Simulation summary

Cs4IrSO3 in Cm
functional: r2SCAN meta-GGA
formation energy: -1.2 eV atom⁻¹